DFT results

a Si vacancy near the interface of SiO2 on 4H-SiC(1-100) (1.1 Å into the 4H-SiC from interface 2, at a site bonded to 3 C + 1 O) was studied in DFT-r2SCAN (remark: one site in one model; a metastable level in HSE06; the defect moves or rebonds away from this site; includes a wider rearrangement of the stack; its rebonding leaves an atom further out short of a bond; a broken-symmetry spin state; the same calculation in HSE06 missed its lab check), where its 0/-1 trap level above the valence band edge of 4H-SiC equals 1.52 eV.